Simulation summary

r2SCAN+U+rVV10 gives MnFeF4 in I41md, no. 109 a magnetic moment of 0.00 μB/atom.

DFT (r2SCAN) gives CeCo2B2N in I4/mmm, no. 139 a magnetic moment of 0.11 μB/atom.

hybrid DFT (HSE06) predicts that Ca2CdP2 in Cmc21, no. 36 has a magnetic moment of 0.00 μB/atom.

DFT (r2SCAN) predicts that BeV2O6 in C2/c, no. 15 has a magnetic moment of 0.00 μB/atom.

DFT (r2SCAN) gives FeONBr3 in Cc, no. 9 a magnetic moment of 0.00 μB/atom.

DFT (r2SCAN) predicts that αII-VO(PO4) has a magnetic moment of 0.00 μB/atom.

DFT (PBE) predicts that LaTeCl in Pnma, no. 62 has a magnetic moment of 0.00 μB/atom.

r2SCAN+rVV10 predicts that LiAgH2 in P42/mcm, no. 132 has a magnetic moment of 0.00 μB/atom.